First-principles data

Crystal & Symmetry & System & Theory & Remark & Result \\
\hline
C interstitial at the asymmetric Σ27 (1 -4 1)/(-11 -4 5) grain boundary in fcc Ir (35.4° misorientation) & - & 148 sites prescreened with a machine-learned potential, this one at rank 76 from the most stable, 1.06 solute atoms per square nanometre & PBEsol + Landauer transport & the same calculation in r2SCAN missed its lab check on pure metals' clean boundaries; the solute changed the boundary's structure & excess specific resistance relative to the clean boundary 0.054 fΩ m²; Sharvin-corrected specific resistance 0.665 fΩ m²; 1 − T̄ for electrons incident from the (1 -4 1) grain (T̄ = mean transmission probability) 58.0 %; 1 − T̄ for electrons incident from the (-11 -4 5) grain (T̄ = mean transmission probability) 57.3 %; conductance per area from the Landauer formula 0.8676 ×10¹⁵ S/m² \\
α-cristobalite SiO$_{2}$(101) with 4.9 Si-CH$_{3}$ per 100 Å² & - & etch step (*O)3Si(CH3) + HF(g) + H2O(g) → (*O)2SiF(CH3) + *OH + H2O(g) (HF breaking the Si-O back bond, with H2O as the proton's relay), simulation cell of 1.63 nm² & r2SCAN+rVV10 & this method missed its lab check on barriers & reaction barrier measured from the adsorbed initial state 1.35 eV; energy of the transition state with respect to the infinitely separated reactants 0.36 eV; energy barrier for the reverse reaction, starting from an intermediate 0.09 eV \\
zinc blende GaN with Ca on 16.7% of the cation sites and Sn on 16.7% of the cation sites & - & stress-free, one quasi-random Ga32Ca8Sn8N48 cell & GGA-PBEsol & the same calculation in HSE06 missed its lab check & theoretical electronic band gap (counting any defect levels) 0.5 eV \\
otherwise clean AlN(10-10) & - & reaction NH3(g) + C2H5* → NH2* + C2H6(g) (exchange with a surface group; the molecule's H atom bonds to the surface group's C atom, and the rest of the molecule stays on the surface) at a surface Al atom, a neighbouring N bears H, 1.23 nm² cell & RPBE//r2SCAN+rVV10 & not checked against measurements & E$_{ads}$ before reaction (negative = bound) -1.41 eV; overall reaction energy ΔE (isolated reactants → isolated products) -1.32 eV; reaction energy from isolated reactants to adsorbed products (before desorption) -1.17 eV; desorption energy E$_{des}$ of the gaseous product -0.16 eV \\
bilayer of GaSe-type Ga2SSe (S-Ga-Ga-Se from the bottom) in AbbA BccB stacking & - & sites labeled bottom to top, uppercase for anions and lowercase for cations & HSE06 on r2SCAN+rVV10 geometries & not checked against measurements & theoretical electronic band gap 2.6 eV \\
(Y, Al) co-substituted perovskite BaTiO$_{3}$ (4 Y on Ba sites and 4 Al on Ti sites per 8 formula units) & - & single stress-free SQS cell, P1, axes a$_{pc}$ ≤ b$_{pc}$ ≤ c$_{pc}$ & PBEsol on r2SCAN+rVV10 geometries & not checked against measurements & mean Born effective charge Z*$_{aa}$ of Ti 5.95 e; average Z*$_{bb}$(Ti) 6.07 e; average c-axis Born charge of titanium 5.51 e; mean Born effective charge Z*$_{aa}$ of Al 3.44 e; average Z*$_{bb}$(Al) 3.45 e; average c-axis Born charge of aluminum 3.44 e \\
regular Sn-Al bond with added 2 H near the interface of amorphous Al2O3 on SnO(001) & - & SnO side of interface 1, d = 0.7 Å & HISS & one site in one model; the passivant doesn't stay bonded at the defect; the defect moves or rebonds away from this site; not checked against measurements & energy change upon passivation, with atoms supplied by or released as H$_{2}$ molecules and the Fermi energy at the center of the SnO bandgap (negative when exothermic) -0.70 eV \\
IGZO & P2/m, #10 & substitutional Si on the Ga site paired with substitutional N on the O site, ordered cations, at the O site with nearest neighbours 2 Ga + 2 Zn (d$_{avg}$ = 2.03 Å), spin moment 1 μB in the +3 charge state and 0 μB in the +2 charge state & r2SCAN + one-dimensional multiphonon theory with HSE06 coupling & the pair isn't bound at some charges; one charge would lose its carrier to a band; from an extrapolated curve; such values missed their lab check badly, and real capture can be far faster & σ$_{n}$(T = 300 K) for direct multiphonon capture of an electron at a defect of charge +3 1.5e-14 cm² \\
β-Si$_{3}$N$_{4}$ (0001) surface with NH$_{2}$ and NH densities of 6.0 and 6.0 nm⁻², respectively & - & reaction N-H* + SiMe3(NC4H8) → N-SiMe3* + pyrrolidine (first ligand exchange), A = 1.50 nm² per surface cell & RPBE//r2SCAN+rVV10 & r2SCAN+rVV10 missed its lab check on barriers & kinetic barrier, largest minimum-to-TS energy rise 2.21 eV; E$_{a}$,rev (largest minimum-to-saddle rise) 2.13 eV \\
gas-phase ion-pair formation e⁻ + Ta(NtBu)Cl → Ta(NtBu)⁺ + Cl⁻ + e⁻ & - & - & CCSD(T)//ωB97X-D3(BJ) & not checked against measurements; a ground state's spin is unsure & minimum energy thermochemically required for the reaction at 0 K 7.86 eV \\
an extra Y atom in amorphous MoN & - & relaxed from the largest voids, mean over sites & PBEsol on r2SCAN geometries & not checked against measurements; a learned potential made the glass; the glass settled further at some sites & E$_{sol}$ vs. bulk Y -2.76 eV \\
gas-phase ion-pair formation e⁻ + PCl2(NHtBu) → PCl2⁻ + NHtBu⁺ (rearranged) + e⁻ & - & - & CCSD(T)//ωB97X-D3(BJ) & not checked against measurements & minimum energy thermochemically required for the reaction at 0 K 6.74 eV \\